Cu₂TeI₃Br₃ in P1, no. 1 / vdW-DF2 / average volume per atom 36.3 Å3/atom
CaMgLi in I4mm, no. 107 / HSE12s / electronic DOS in a window of about ±0.2 eV centered on the Fermi energy 0.564 states/eV per atom / average electron speed at the Fermi level 5.864 10⁵ m/s
strontium hafnium oxide in Cmcm, no. 63 / r2SCAN / E_f -3.55 eV/atom [measured: SrHfO3 (Pnma): formation enthalpy = -426.26 kcal/mol (298 K)]
Ti₂N₂O in I4/mmm, no. 139 / rSCAN (remark: doubtful) / hole eff. mass (directional harmonic avg.) 0.532 mₑ